When a two-dimensional crystal of As4P3Br3 (+1.2% uniaxial strain along the shortest lattice vector) is calculated with PBE, the energy relative to the unstrained cell is 0.761 meV/atom and the uniaxial stress, positive in tension is 0.507 N/m.
We ran MACE-MPA-0 (machine-learned potential) on PtPd2 in P-3m1 and found that its volume is 15.5 Å³/atom.
We ran vdW-DF-C09 on orthorhombic AgBiS2 (silver bismuth sulphide) in Amm2 and found that its calculated band gap is 0.00 eV. As measured, AgBiS2 (phase not stated) has an optical gap of 0.9 eV (reflectivity).
When hexagonal HfSiN2 in P-6m2 is calculated with rSCAN, the density of states at the Fermi level is 0.057 states/eV per atom.
When tetragonal MgZnO2 in I-42d is calculated with PBE, the lattice constant a is 4.598 Å, the lattice constant c is 9.286 Å, the density is 4.116 g/cm³, the mean distance to the nearest neighbour is 1.991 Å and the shortest distance from Zn to another atom is 2.011 Å.
When trigonal InGaAsSb in P3m1 (+1.5% shear, axes [0001] and [1-100]) is calculated with LDA, the lowest optical phonon at the zone centre (negative if imaginary) is 38.90 cm⁻¹.
When monoclinic Sc2GeHfO7 in Cm is calculated with PBEsol, the volume is 13.5 Å³/atom.
We ran PBE on orthorhombic CuAlNBr in I212121 and found that its hole mass (harmonic mean over directions) is 1.187 m_e.
We ran rev-vdW-DF2 on GeSnO2 in P4mm and found that its shear modulus (Hill average) is 23.53 GPa, its Young's modulus (Hill average) is 59.84 GPa, its elastic constant C11 is 101.4 GPa, its elastic constant C12 is 97.05 GPa and its elastic constant C13 is 12.08 GPa.
When Mg5Hg2O7 in R-3m is calculated with PBEsol, the calculated band gap is 0.98 eV.
We ran PBEsol on tetragonal Ni2MnGa in I4/mmm and found that its magnetic moment is 1.01 μB/atom. In the lab, Ni2MnGa (Fm-3m) shows a saturation moment per atom of 1.04 μB.
We ran SevenNet-0 (machine-learned potential) on SrCaRu2O6 in I-42m and found that its lowest optical phonon at the zone centre (negative if imaginary) is -122.6 cm⁻¹.
When monoclinic SnSSe in C2/m (-2.25% strain applied along the [010] axis) is calculated with HSE06@PBE, the calculated smallest direct gap is 1.690 eV.
When monoclinic InGaS3 in C2/m (biaxially strained by +0.5% in the (001) plane) is calculated with PBEsol, the volume is 21.7 Å³/atom.
When a two-dimensional crystal of MoSe2 (molybdenum(IV) selenide) is calculated with SCAN, the calculated smallest direct gap is 1.546 eV.
We ran SevenNet-0 (machine-learned potential) on trigonal Fe2Co5Cu3 in P3m1 and found that its elastic constant C44 is 29.60 GPa, its Poisson's ratio (Hill average) is 0.343, its longitudinal speed of sound in a polycrystal is 4.398 km/s, its transverse speed of sound in a polycrystal is 2.148 km/s and its elastic Debye temperature is 320.4 K.
When Cr3Re2B in P4132 is calculated with PBE, the volume is 12.1 Å³/atom.
When trigonal Al3AsSb2 in P3m1 is calculated with GW (G0W0 from LDA), the calculated smallest direct gap is 0.774 eV.
When Na3OCl in Pm-3m is calculated with PBEsol, the electron effective mass is 0.35 m_e.
We ran Tersoff (force field) on Ge5Si7 in P3m1 (-1.5% biaxial strain in the (10-10) plane) and found that its volume is 20.6 Å³/atom.
We ran LDA on tetragonal SiC3 in P-4m2 (ε_biax = +4.5% in the (001) plane, all other strains zero) and found that its calculated band gap is 1.60 eV.
When monoclinic CrMnPGe in Cm (-2% strain applied along the [100] axis) is calculated with PBEsol (remark: doubtful), the lattice constant a is 4.963 Å, the lattice constant b is 2.938 Å, the lattice constant c is 6.750 Å, the density is 7.105 g/cm³, the mean distance to the nearest neighbour is 2.315 Å and the shortest distance from Mn to its first shell of neighbours is 2.254 Å.
When CsCdCl3 in Pm-3m (on the lattice of CsCdBr3) is calculated with r2SCAN, the bulk modulus is 15 GPa.
When InGa2As3 in P3m1 is calculated with PBEsol, the volume is 24.6 Å³/atom.
When tetragonal Mg6AuCu in P4/mmm is calculated with PBEsol, the calculated band gap is 0.00 eV.
We ran PBE on tetragonal Hf2ZrCN2 in I4/mmm (biaxially strained by -0.8% in the (001) plane) and found that its strain normal to the (001) plane is 0.349 %.
We ran PBE on monoclinic hafnium(IV) oxide (biaxially strained by -3% in the (100) plane) and found that its strain normal to the (100) plane is 2.142 %.
When HfZr3N4 in C2/m (+2.4% uniaxial strain along [100], other dimensions held) is calculated with PET-OMat-S (machine-learned potential), the energy relative to the unstrained cell is 8.298 meV/atom and the uniaxial stress, positive in tension is 9.029 GPa.
When wurtzite boron nitride is calculated with GW (G0W0 from PBEsol), the calculated band gap is 6.72 eV. In the lab, BN (hexagonal (h-BN), P63/mmc) shows a band gap of 5.8 eV (reflection).
We ran PBE on AgRuOS in R3m and found that its density of states within about 0.2 eV of the Fermi level is 0.500 states/eV per atom, its mean Fermi velocity is 2.335 10⁵ m/s, its spin polarisation near the Fermi level is -73.39 % and its largest spin moment on one atom is 0.947 μB.
We ran PBE on orthorhombic BaSrZrTiO6 in Pmmm and found that its volume is 13.7 Å³/atom.
When trigonal Ti4In2CN in P-3m1 is calculated with PBEsol, the calculated band gap is 0.00 eV.